First-principles data

* hexagonal InGaO3 (0001) deposited on rhombohedral YOF (0001): r2SCAN+rVV10 with HSE06 band edges valence band lineup (film measured from the substrate) -0.686 eV, conduction band lineup (film measured from the substrate) -4.05 eV
* tetragonal BaO2 (001) deposited on emplectite BiCuS2 (001): r2SCAN+rVV10 with HSE06 band edges valence band lineup (film measured from the substrate) 0.217 eV, conduction band lineup (film measured from the substrate) 2.87 eV